PBEsol on rescaled r²SCAN geometries predicts that B bound to the Al vacancy in OsAl in Pm-3m (remark: not checked against measurements; the lone vacancy reconstructs, with one Os atom moved from its own site to a site of Al) has a log10 of the vacancy-to-host-atom ratio at which half of the boron is trapped at 100 °C of -31.4, a log10 of the vacancy-to-host-atom ratio at which half of the boron is trapped at 400 °C of -17.5 and a log10 of the vacancy-to-host-atom ratio at which half of the boron is trapped at 800 °C of -11.1.